Calculated properties

TASK predicts that trigonal ordered K0.5Na0.5Cl [P-3m1, trigonal] (+1.5% equibiaxial strain in (0001)) has a calculated E_gap of 8.52 eV. WC gives orthorhombic Cu4Ag2GaSn intermetallic [Amm2, orthorhombic] (-1% equibiaxial strain in (010)) a DOS near EF (about ±0.2 eV) of 0.263 states/eV per atom. HSE03 gives a two-dimensional (2D) nanosheet of chromium niobium sulfide (CrNbS4) (remark: not the ground state) a net magnetization of 0.47 μ_B/atom. PET-MAD-S 1.6 (machine-learned potential) gives trigonal gold indium selenide (AuInSe2) [P3m1, trigonal] a wavenumber of the lowest-lying optical phonon at the Brillouin zone centre (negative if imaginary) of 27.22 1/cm. PET-OMAD-S (machine-learned potential) predicts that orthorhombic cesium lead tin iodide (CsPbSnI5) [Fmmm, orthorhombic] (+1% uniaxial strain parallel to [010]) has a volume of 39.1 A^3/atom. Experiment gives FeTaO4 (P42/mnm) an ordered moment of 2.96 μB (for Fe, 77 K). DFT-HSE06 gives orthorhombic iron tantalum oxide (FeTaO4) [F222, orthorhombic] a maximum spin magnetic moment on a single atom of 4.010 Bohr magnetons. MS2 gives rock-salt HfC [Fm-3m, cubic] a DOS near EF (about ±0.2 eV) of 0.132 states/eV per atom. DFT-PBE predicts that monoclinic gold copper oxide (Au3Cu5O4) [C2, monoclinic] (remark: doubtful: the gap is so narrow that the bands may be inverted) has a harmonic mean of the directional hole effective masses of 0.314 mₑ. Measurements on TiZn3 (Pm-3m) find a = 3.958 Å (L1_2 (AuCu3 type)). DFT-PBEsol predicts that Cu3Au-type TiZn3 has a D_calc of 7.065 g/cm3, an average nearest-neighbor distance ⟨dNN⟩ of 2.727 angstrom, an a-axis length of 3.856 angstrom and a mean Zn-site bond distance (CN = 12) of 2.727 angstrom. DFT (LDA) predicts that orthorhombic ordered Ti0.5Hf0.5O2 [Cmmm, orthorhombic] (+1.6% equibiaxial strain in (001)) has a volume of 11.3 A^3/atom. DFT-PBE predicts that monoclinic Hg3S2Se [Cm, monoclinic] has a ΔHf of -0.14 eV/atom. r2SCAN0+D4 gives LaLuAl2O6 [I-42m] (+2% uniaxial strain along [110], other dimensions held) a calculated smallest valence-to-conduction band gap at the same k-point of 6.481 eV.